orthorhombic Zr$_2$VRu$_3$Si$_3$ [Amm2, #38], (001) biaxial strain, ε = +2%
functional: rSCAN
total magnetic moment per atom: 0.19 μ_B/atom

monoclinic manganese phosphorus trisulfide [C2/m, #12], (001) biaxial strain, ε = +2%
functional: PBE0
total magnetic moment per atom: 0.00 μ_B/atom

orthorhombic ordered Sn$_{0.5}$Ge$_{0.125}$Si$_{0.375}$ [Pmm2, #25], (010) biaxial strain, ε = +1.2%
functional: DFT (PBEsol)
E$_{strain}$: 2.816 meV atom⁻¹
mean in-plane stress σ$_∥$ (positive = tensile): 1.363 GPa

trigonal In$_2$Ga$_2$Se$_3$Te [P3m1, #156]
functional: PET-MAD-S 1.6+D3(BJ) (machine-learned potential)
isotropic shear modulus μ (Hill approximation): 16.55 GPa
E$_{Hill}$: 41.79 GPa
C$_{11}$: 74.10 GPa
C$_{12}$: 21.91 GPa
C$_{13}$: 10.95 GPa
C$_{33}$: 41.59 GPa

hexagonal yttrium nitride [P6$_3$/mmc, #194]
functional: r2SCAN meta-GGA
isotropic shear modulus μ (Hill approximation): 55.28 GPa
E$_{Hill}$: 146.2 GPa
ν$_H$: 0.323

cubic CdCo$_3$O$_4$ [Pm$\bar{3}$m, #221]
functional: DFT (PBEsol)
remark: not the ground state
lowest q = 0 optical phonon frequency ν$_{opt}$ (minus sign if imaginary): -130.6 cm-1

tetragonal YAlN$_2$ [P$\bar{4}$m2, #115]
functional: WC
effective mass of electrons: 0.29 m_0

2H-CuInO2 [P63/mmc]
functional: PBE+D3
calculated minimum direct band gap: 0.548 eV

hexagonal ordered Si$_{0.5}$Ge$_{0.5}$ [P$\bar{6}$m2, #187], -1.5% equibiaxial strain in (10$\bar{1}$0), other strain components zero
functional: Tersoff (force field)
E$_{strain}$: 6.564 meV atom⁻¹
mean in-plane stress σ$_∥$ (positive = tensile): -3.403 GPa

AlSc2Ga3N6 [P3m1], +2% uniaxial strain along [0001], other dimensions held
functional: DFT (PBEsol)
effective mass of electrons: 0.40 m_0

tetragonal MgMn$_2$F$_8$ [I422, #97]
functional: r2SCAN meta-GGA
total magnetic moment per atom: 0.00 μ_B/atom

orthorhombic Cr$_2$OTeI$_2$ [Pmm2, #25]
functional: rev-vdW-DF2
density of electronic states g(E) within roughly 0.2 eV on either side of the Fermi level: 0.565 states/eV per atom
spin polarization near E$_F$: 89.84 %
maximum local spin moment: 3.320 Bohr magnetons